Compound  Symmetry  Case  Method  Remark  Result
N diffusion along the Σ13 (320)[001] symmetric tilt grain boundary in fcc Cu  -  -  r2SCAN  this method missed its lab check  segregation energy relative to the most stable site in bulk Cu (negative = favourable) -0.78 eV
clean Ge(001)-(2×1) surface  -  band of the symmetric Ge-H stretch of GeH3 bonded to Ge (one mode per cell) at the reacting site after the step GeH4(g) → GeH3* + H* (at the two atoms of one dimer (bare Ge and bare Ge)), 2.6 nm² cell  rev-vdW-DF2  the product may have lower forms  average length of the stretching bonds 1.544 angstrom
amorphous In-Ga-Zn oxide (In:Ga:Zn = 1:1:4)  -  O atom (neighbours Ga at 1.85 Å (which has 4 O), Zn at 1.94 Å (4 O), In at 2.13 Å (3 O); 2.68 Å from the defect) at an O vacancy holding one H (charge -1; as H on metal; the missing O was bonded to 1 In and 2 Zn; nearest metals Zn at 1.6 Å, Zn at 1.8 Å, In at 1.8 Å, Zn at 2.8 Å and In at 2.9 Å)  HSE06 ΔSCF on r2SCAN geometries  not checked against measurements; a learned potential made the glass; metals trap two of the electrons, and in HSE06 such forms are almost never as stable as charge +1; without the cell's charged background, about 0.2 eV higher per unit of positive charge  XPS chemical shift ΔEb of the O 1s level relative to its mean in the defect-free film -0.42 eV
4H-SiC  P63mc  S on Si's site, 4H polytype, charge -1, spin 1/2, on the quasi-cubic site of Si, about Cs symmetry  r2SCAN on HSE06 geometries  -  spin population summed over all C atoms 0.66 electrons; spin population summed over all S atoms 0.14 electrons; spin population summed over all Si atoms 0.20 electrons
amorphous In-Ga-Zn oxide (In:Ga:Zn = 1:4:1)  -  Zn atom (neighbours O at 1.93, 1.99, 2.14 and 2.32 Å; H at 1.65 Å; nearest metal Zn at 2.65 Å; 1.65 Å from the defect) at interstitial H (charge -1; as H on metal; nearest metals Zn at 1.7 Å, Zn at 1.7 Å, Ga at 2.6 Å, Ga at 3.1 Å and In at 3.3 Å)  HSE06 ΔSCF on r2SCAN geometries  not checked against measurements; a learned potential made the glass; usually not the lowest form at this charge; without the cell's charged background, about 0.2 eV higher per unit of positive charge  XPS chemical shift ΔEb of the Zn 2p level relative to its mean in the defect-free film -0.08 eV
cubic Y2O3  Ia-3  Zr on Y's site next to Zr on Y's site, charge -1, spin 1/2, on the Y site with 6 O at a mean 2.28 Å and the Y site with 6 O at a mean 2.28 Å, about C1 symmetry, nucleus: O with 4 Y at 2.24 to 2.34 Å, 4.05 Å from the atom with the most spin  HSE06  -  p-orbital spin population in the atom's PAW sphere 0.009 electrons
reaction Ta(NH3)Cp(CO)2* → Ta(NH2)Cp(CO)2* + H* on N-terminated ε-TaN(10-11)  -  -  harmonic transition-state theory on RPBE//rev-vdW-DF2  a bond is so stretched that an adsorbate may be little more than its pieces; a pose with a barely broken bond is lower  log10 of the forward rate constant in s⁻¹ at 200 °C 4.9; log10 of the forward rate constant in s⁻¹ at 300 °C 6.3; log10 of the forward rate constant in s⁻¹ at 400 °C 7.2
gas-phase protonolysis TS for SiF4 + H2O2 → SiF3OOH + HF  -  singlet path  ωB97X-D3(BJ)  -  magnitude of ν_imag 787 cm-1; total Hirshfeld charge of the reactant 1 fragment -0.17 e